Calculated properties

We ran WC on Cl substituting for O in beta-PbO₂ (site fraction 1/16) (remark: doubtful: it includes the strain energy of another functional's geometry) and found that its ΔE_sub is 0.20 eV.

We ran DFT (PBEsol) on a neutral Au vacancy in cubic ZrAuCu₄ (space group F4̄3m) (24-atom host supercell) and found that its density of electronic states g(E) within roughly 0.4 eV on either side of the Fermi level is 0.482 states/eV per atom.

When rhombohedral YTiO₃ (space group R3c) is calculated with DFT (PBEsol), the density of electronic states g(E) within roughly 0.4 eV on either side of the Fermi level is 0.414 states/eV per atom, the spin polarization near EF is 62.03 %, the isotropic shear modulus μ (Hill approximation) is 68.85 GPa, the polycrystalline Young's modulus (Hill) is 181.4 GPa, the highest phonon frequency at q = 0 for the cell used in the calculation is 543.7 1/cm and the max. atomic spin moment ms is 0.656 μ_B. When YTiO3 (Pnma) is measured, the ordered moment is 0.77 μB (powder, for Ti, low temperature, neutron diffraction).

When hexagonal Ti₆Ga₂C (space group P6̄2m) is calculated with DFT (PBEsol), the density of electronic states g(E) within roughly 0.4 eV on either side of the Fermi level is 0.927 states/eV per atom.